Computed values

Task: estimate the PET-MAD-S 1.6+D3(BJ) (machine-learned potential) result for ScIn2Ga2N5 (Cm).
Answer: formation energy per atom -0.69 eV atom⁻¹

Task: estimate the r2SCAN+rVV10 result for the MgLa2Co2 (010) surface (No. 71) (film thickness 11.4 Å).
Answer: electron work function 3.44 eV

Task: estimate the EV93 result for Pd2Ni (P-1).
Answer: calculated energy gap 0.00 eV

Q: What does PBEsol give for a Mo(Nb)⁰ center in NbW4Mo5 (No. 123) (relative to the pure elements, supercell of 40 atoms)?
A: The energy of formation is 0.33 eV.

Q: What does HSE06 give for an Al(Ga) center (site 2 of 3) in Y2RuNi3Ga4 (No. 115) (sublattice concentration 1/16)?
A: The substitutional energy is -0.07 eV.

Q: What does PBEsol give for the MgLa2Al (110) surface (No. 123) (film thickness 10.7 Å) (remark: doubtful: the cells may differ in a second way, such as a distortion that only some of them made, so their differences needn't come from the stated change)?
A: The electron work function is 3.03 eV.

Q: What does optB88-vdW give for Cs3IrF6 (C2/m)?
A: The conduction-band effective mass is 0.47 m_0.

Task: estimate the r2SCAN+rVV10 result for a V(Fe)⁰ center (site 1 of 2) in 6H-BaFeO3 (relative to the pure elements, supercell of 30 atoms).
Answer: energy of formation 5.04 eV